{"formula": "SnSi3C4", "sg": "P3m1", "case": "neutral Sn vacancy, under -1.5% of biaxial strain in the (0001) plane (on the ordered crystal's own axes), 32-atom cell, from the pure elements", "xc": "PET-OMat-S+D3(BJ) (machine-learned potential)", "formation energy [eV]": 3.8}
{"formula": "H4NF", "sg": "P63mc", "case": "(10-10) surface, 7.5 Å film", "xc": "DFT-r2SCAN", "E_surf [J m⁻²]": 0.2}